First-principles data

DFT (r2SCAN) predicts that an In atom (bonded to 5 O and 1 H; to 6 O without the defect; 2.19 Å from the defect) at an O vacancy holding one H (charge +1; as H on metal; the missing O was bonded to 3 In; nearest metals In at 2.1 Å, In at 2.1 Å, In at 2.2 Å, Zn at 2.9 Å and Ga at 3.4 Å) in InGaZnO4 (amorphous, quench rate = 3 K/ps) (remark: such values missed their lab check, which had only other elements; a learned potential made the glass) has a quadrupole coupling C_Q of ¹¹⁵In of -206 MHz and a field-gradient asymmetry η of 0.35.